First-principles data

Calculations on lanthanum oxyselenide (La2O2Se) (P-3m1, trigonal) (+0.75% uniaxial strain along [0001]) with DFT (LDA) yield a computed band gap Eg of 2.10 eV.
When BaSe (Fm-3m) at ambient pressure is measured, the band gap is 3.7 eV. With HSE06@PBE, we obtain for rock-salt barium selenide (Fm-3m, cubic) (at 1.5 GPa) a computed band gap Eg of 2.64 eV.
With optB88-vdW, we obtain for Sc3AlN4 (I4/mmm, tetragonal) a computed band gap Eg of 0.38 eV.
With PBE0@PBE, we obtain for cubic strontium fluoride a computed band gap Eg of 9.92 eV.